At the PBEsol on HSE06 geometries level, interstitial H (charge +1; 4.7 Å into the amorphous SiO2 from the interface; nearest its centre are H at 0.0 Å, O at 1.0 Å and O at 1.4 Å) in a stack of SiO2 on Si(001) under 1.5% biaxial tension (remark: atoms' shifts narrowly missed their lab check; one small model of the interface) shows a defect-induced initial-state O 1s CLS of a single atom at 3.3 Å from the centre of the defect of 1.09 eV and an average initial-state O 1s BE shift due to the defect for 3 atoms 3.4 Å from its center of 0.96 eV.

At the PBEsol on HSE06 geometries level, interstitial C (charge 0; 4.7 Å into the amorphous SiO2 from the interface; nearest its centre are C at 0.0 Å, O at 1.2 Å and Si at 1.9 Å) in a stack of SiO₂ layer on the 4H-SiC(11-20) surface (remark: atoms' shifts narrowly missed their lab check; one small model of the interface) shows a mean defect-induced chemical shift of the oxygen 1s binding energy (initial state, 3 atoms, higher-valued of 2 environments at 2.9 Å from the defect centre) of 0.15 eV, an average initial-state O 1s BE shift due to the defect for 2 atoms 3.0 Å from its center of 0.17 eV, an average initial-state Si 2p BE shift due to the defect for 2 atoms 3.3 Å from its center of 0.04 eV, a defect-induced initial-state Si 2p CLS of a single atom at 3.6 Å from the centre of the defect of 0.10 eV, a defect-induced initial-state O 1s CLS of a single atom at 4.1 Å from the centre of the defect of -0.12 eV and a defect-induced initial-state Si 2p CLS of a single atom at 4.1 Å from the centre of the defect of 0.04 eV.

At the PBEsol on r²SCAN geometries level, La on Ti's site (0.5 Å outside the electrode's outer plane; nearest its centre are La at 0.0 Å, O at 2.2 Å and N at 2.3 Å) in a stack of (010)-oriented monoclinic HfO₂ between two (001)-oriented TiN electrodes with O added at an areal density of 3.7 nm⁻² (remark: atoms' shifts narrowly missed their lab check; one small model of the interface) shows a defect-induced initial-state O 1s CLS of a single atom at 3.4 Å from the centre of the defect of 0.08 eV.

At the PBEsol on HSE06 geometries level, interstitial Hf (charge +4; 1.4 Å into the amorphous SiO2 from the interface; nearest its centre are Hf at 0.0 Å, O at 1.9 Å and O at 2.0 Å) in a stack of monoclinic HfO₂(001) slab supported on non-crystalline SiO₂ (remark: atoms' shifts narrowly missed their lab check; one small model of the interface; includes a wider rearrangement of the stack; atoms move off their sites) shows a defect-induced initial-state O 1s CLS of a single atom at 3.7 Å from the centre of the defect of 1.14 eV, a defect-induced initial-state O 1s CLS of a single atom at 3.8 Å from the centre of the defect of 1.32 eV, a defect-induced O 1s BE shift without final-state effects (one atom 3.9 Å from the defect center, lower signed value of the 2 site types there) of 0.67 eV and a defect-induced initial-state O 1s binding-energy shift for one atom 3.9 Å from the defect center (higher-valued of 2 site types at that distance) of 0.96 eV.